Calculated properties

tricarbonyl(1,3-cyclohexadiene)ruthenium adsorbed on Si(100)-(2×1), with one H on each dimer atom, molecularly adsorbed at 0.85 per nm² / rev-vdW-DF2//r²SCAN+rVV10 (remark: not checked against measurements) / binding energy to the surface (negative if bound) -0.46 eV
SiMe4 adsorbed on bare β-Ga2O3(010), molecularly adsorbed at 0.73 per nm² / rev-vdW-DF2//r²SCAN+rVV10 (remark: not checked against measurements; the surface is metastable, as it has a lower form) / binding energy to the surface (negative if bound) -0.65 eV
B₂H₆/m-ZrO₂(1̄11) adsorption system, fluorinated surface with 18.0 fluorine atoms/nm², molecularly adsorbed at 0.75 per nm² / r²SCAN+rVV10 (remark: not checked against measurements; the surface is metastable, as it has a lower form) / binding energy to the surface (negative if bound) -0.38 eV
HfCl4 adsorbed on zinc-blende ZnS(110), with one H2S for each top Zn, a third of them split into SH and H, molecularly adsorbed at 0.82 per nm² / ωB97M-V//r²SCAN+rVV10 (remark: not checked against measurements; at best metastable, as a reacted form is lower in r2SCAN+rVV10) / binding energy to the surface (negative if bound) -1.08 eV
NEt3 adsorbed on Ru(0001), with a full layer of H in fcc hollows, molecularly adsorbed at 0.99 per nm² / r²SCAN+rVV10 (remark: not checked against measurements; at best metastable, as a reacted form is lower in r2SCAN+rVV10) / binding energy to the surface (negative if bound) -0.69 eV
aniline adsorbed on amorphous Al2O3 with 7.2 OH per nm², molecularly adsorbed at 0.90 per nm² / RPA@PBEsol//r²SCAN+rVV10 (remark: not checked against measurements; one small patch, and a learned potential made the glass; the surface is metastable, as it has a lower form) / binding energy to the surface (negative if bound) -1.26 eV
AlMe2Cl adsorbed on bare GaP(110), coverage 0.80 per nm², intact / HSE06-D3//r²SCAN+rVV10 (remark: the same calculation in r2SCAN+rVV10 missed its lab check; counts from the monomer, though the vapour can be largely dimers) / binding energy to the surface (negative if bound) -2.01 eV
TiI4 adsorbed on α-cristobalite SiO2(101) with 2.4 OSiMe3 and 2.4 OH per nm², coverage 0.61 per nm², intact / ωB97M-V//r²SCAN+rVV10 (remark: not checked against measurements; distant slab atoms move, so it may depend on the cell's size; one of several forms of this termination) / binding energy to the surface (negative if bound) -0.67 eV
CF₄ on pristine rutile-type SnO₂(110), molecularly adsorbed at 0.78 per nm² / HSE06-D3//r²SCAN+rVV10 (remark: not checked against measurements; depends on the slab's thickness) / binding energy to the surface (negative if bound) -0.32 eV
NH3 adsorbed on fluorinated anatase TiO2(001), with 4.7 terminal F per nm², coverage 0.78 per nm², intact / ωB97M-V//r²SCAN+rVV10 (remark: not checked against measurements; the real surface's reconstruction is left out) / binding energy to the surface (negative if bound) -1.30 eV
TiCl₄ on pristine rutile-type GeO₂(110), molecularly adsorbed at 0.93 per nm² / HSE06-D3//r²SCAN+rVV10 (remark: not checked against measurements; partly dissociated, with a bond stretched by over 18%; depends on the slab's thickness; at best metastable, as a reacted form is lower in r2SCAN+rVV10) / binding energy to the surface (negative if bound) -1.61 eV
cyclopentadiene molecule adsorbed on the (110) face of tungsten / optB88-vdW//rev-vdW-DF2 (remark: the same calculation in rev-vdW-DF2 missed its lab check) / ΔE_ads (negative for stable adsorption) -2.41 eV / reaction energy of formation from gaseous CH₄ and gaseous H₂ 3.56 eV